Calculated properties

formula & space group & system & theory & remark & result \\
\hline
β-ZrF4(100) & - & ligand transfer F* + AlCl(CH3)2 → Cl* + AlF(CH3)2, which hands Cl to a top Zr atom (originally bonded to 6 F), 1.54 nm² cell & rev-vdW-DF2//r2SCAN+rVV10 & r2SCAN+rVV10 missed its lab check on barriers; a higher saddle may lie on the way; a lower path may exist; a more strongly bound state lies off this path & largest cumulative energy rise from any state to a later one on the reaction and desorption pathway 1.44 eV \\
fluorinated MgO(111), with 13.1 F per nm² & - & reaction Mg* + 2 F* + 2 CH4(g) → Mg vacancy + Mg(CH3)2(g) + 2 HF(g) at a top Mg atom (originally bonded to 3 O and 3 F), surface unit cell of 1.22 nm² & r2SCAN+rVV10 & this method missed its lab check on which materials etch & overall reaction energy, normalized per atom removed 11.42 eV \\
amorphous Ga-Zn mixed oxide with a molar Ga-to-Zn ratio of 1:1 & - & O atom (bonded to 1 Ga and 3 Zn at 1.86 to 2.25 Å), melt-quench model no. 7, without defects & LAK on r2SCAN geometries & such values missed their lab check; a learned potential made the glass & ¹⁷O quadrupole coupling C_Q (eQV_zz/h) 2.20 MHz \\
α-cristobalite SiO2(101) with 4.9 single silanols per nm² & - & band of the Si-H stretch of SiH bonded to two N and O (one mode per cell) at the reacting site after the step Hf-O-H* + SiH(NMe2)3 → Hf-O-SiH(NMe2)2* + HNMe2 (earlier: HfCl4 binds at O-H and loses Cl as HCl, then H2O replaces the grafted group's Cl with OH, releasing HCl (three times)), 1.6 nm² cell & GGA-PBEsol & such values missed their lab check in r2SCAN+rVV10; the product may have lower forms & ν̃_harm 2158 cm-1 \\
monoclinic hafnium dioxide & - & silicon–tungsten complex (Si$_{\mathrm{Hf}}$–W$_{\mathrm{Hf}}$), total magnetic moment 0 μB for q = +2 and 1 μB for q = +1 & r²SCAN & - & configuration-coordinate difference ΔQ between the q = +2 and q = +1 equilibrium geometries 1.50 amu^½ Å; peak atomic displacement for the +2/+1 charge-state pair 0.10 Å \\
gaseous AlMe(OiPr) & - & name: isopropoxo(methyl)aluminium & binary-encounter-Bethe (BEB) theory on G0W0 levels//ωB97X-D3(BJ) & not checked against measurements & k$_{iz}$ (Maxwellian, T$_e$ = 2 eV) 6.6e-16 m³/s; k$_{iz}$ (Maxwellian, T$_e$ = 3 eV) 4.4e-15 m³/s; k$_{iz}$ (Maxwellian, T$_e$ = 5 eV) 2.5e-14 m³/s; k$_{iz}$ (Maxwellian, T$_e$ = 10 eV) 1.3e-13 m³/s \\
reaction Ir(hfac)(CO)2* → Ir(CO)2* + hfac* on Ir(111) precovered with 5.6 CO per nm² & - & 1.61 nm² cell, hfac: hexafluoroacetylacetonate & harmonic transition-state theory on RPBE//rev-vdW-DF2 & DFT didn't follow the whole path; may be too fast, as any rise to the separated fragments isn't counted & log10(s$_r$) at 300 °C, with s$_r$ the reactive sticking coefficient without blocking by the layer -34.5 \\
the gas-phase ligand exchange IrCl3 + SiH(CH3)3 → IrHCl2 + SiCl(CH3)3 & - & - & ωB97X-D3(BJ) & - & reaction entropy ΔS$_r$ (298 K, 1 bar) -2.0 J/(mol K); zero-point energy correction to the reaction enthalpy -2.0 kJ/mol \\
C (carbon) & Fd-3m & aluminum in an interstitial position (Al$_{\mathrm{i}}$), charge state -1 & r2SCAN + T-matrix & not checked against measurements & lowest resonance frequency of phonon scattering from scattering phase shifts, sharp and broad resonances alike 10 THz \\
IrAl/Zn$_{0.67}$Mg$_{0.33}$O/IrAl stack in short circuit ((0001)-oriented wurtzite film, Ir-terminated (001) electrodes) & - & 8 cation layers thick, ordered alloy with zigzag minority-cation chains, CsCl-type IrAl strained to match the film, abrupt interfaces, single domain & r2SCAN+rVV10 & not checked against measurements; the electrode is strained by up to 6.2% & ε$_{zz}$ at the film center (relative to bulk at the same in-plane lattice) 0.3 % \\
Al/Rh-terminated RhAl(110) with one Al atom 4.3 Å below the surface replaced by Sc & - & - & r2SCAN+rVV10 on rescaled rev-vdW-DF2 geometries & the same calculation in rev-vdW-DF2 missed its lab check on pure metals & Sc_Al defect formation energy with chemical potentials from solid Sc and solid Al 0.24 eV \\
B3-type ZnO:La with cation-site occupancies of 12.5% La and 6.25% compensating vacancies & - & zero pressure, one Zn$_{39}$La$_6$O$_{48}$ SQS & LDA & not checked against measurements & lattice parameter a 4.546 Å \\